Computed values

With DFT (r2SCAN), we obtain for Y3Fe2Co7 [R-3m, #166] a site magnetic moment (max.) of 2.87 μ_B, a saturation magnetisation μ_0M_s of 0.93 T, an abs(P(E_F)) of 34 % and an energy of the lowest non-ferromagnetic order relative to the ferromagnetic state of 126 meV per magnetic atom. Calculations on Tl6SnI10 [P-31m, #162] with r²SCAN+rVV10 yield a ρ of 6.84 g cm⁻³, an energy relative to competing phases of 4 meV per atom and a crystal binding energy relative to isolated atoms of 2.52 eV per atom. Calculations on Na2InSb [Fm-3m] with DFT (r2SCAN) yield a shear modulus μ of 20.9 GPa and a Young's modulus of elasticity of 50 GPa. With r²SCAN+rVV10, we obtain for PdPtAg2Cd4 [P4/mmm, #123] a mean atomic volume of 17.5 Å³/atom. Calculations on KIr2SbAs [P4/nmm, #129] with DFT (r2SCAN) yield a magnetic moment per atom of 0.00 Bohr magnetons per atom. With rev-vdW-DF2, we obtain for CaTaS3 [Cmcm, #63] a magnetic moment per atom of 0.00 Bohr magnetons per atom. Calculations on Hf2ZrN [P6_3/mmc, #194] with DFT (r2SCAN) yield a ρ of 10.96 g cm⁻³, a crystal binding energy relative to isolated atoms of 6.76 eV per atom and an electronic DOS g(E_F) of 0.83 per eV per atom. With DFT (PBE), we obtain for Sm2Ti2O5S2 [I4/mmm, #139] a bulk modulus K of 129 GPa.